Computed values

formula  system  functional  remark  result
Co(Me-amd) adsorbed on Al/Co-terminated CoAl(110)  Me-amd: N,N'-dimethylacetamidinate  rev-vdW-DF2  -  adsorbate Co–N bond length 1.93 angstrom
Co(CO)3(NO) adsorbed on the mixed cobalt/silicon-terminated (100) face of CoSi already carrying 20.5 cobalt adatoms per square nanometer  1.17 nm² cell  rev-vdW-DF2  an adsorbed state may be short-lived; it may split as it lands  adsorbate Co–N bond length 1.82 angstrom; adsorbate N–O bond length 1.37 angstrom